Calculated properties

* tellurobismuthite (dibismuth tritelluride), point defect Cr$_\text{i}$: r2SCAN+rVV10 nearest-neighbour distance d$_{NN}$ of Cr (neighbour: Te), charge +3 2.81 Å, nearest-neighbour distance d$_{NN}$ of Cr (neighbour: Te), charge +2 2.83 Å, nearest-neighbour distance d$_{NN}$ of Cr (neighbour: Te), charge +1 2.88 Å